Formula	Symmetry	System	experiment	Method	Theoretical minimum direct band gap [eV]
AlGa₂P₃	I4̄m2	uniaxial ε_[100] = +1%, ε⊥ = 0	-	HSE06@PBE	2.465
zinc-blende ZnSe	F4̄3m	(001) biaxial strain, ε = +1%	unstrained ZnSe (zincblende, F-43m): band gap = 2.67 eV	PBEsol0	2.426